| Crystal | Symmetry | System | Functional | Result |
|---|---|---|---|---|
| L1₀-ordered AuAg | - | (100) plane strained biaxially by +1% | LDA (VWN) | density of states within about 0.2 eV of the Fermi energy 0.254 states/eV per atom; Fermi-surface average of v_F 11.30 10⁵ m/s |
| sulvanite Cu3NbS4 | - | - | PBE | calculated direct gap E_g,dir 2.116 eV |
| In3GaTe2Se2 | C2 | +2.25% biaxial strain in the (010) plane | PBEsol | distance from gallium to the furthest atom in its first coordination sphere 2.661 Å; (010) out-of-plane strain -1.595 % |
| indium lithium oxide (InLiO) | P4222, no. 93 | P = 8 GPa | LDA | density of states within about 0.4 eV of the Fermi energy 0.316 states/eV per atom |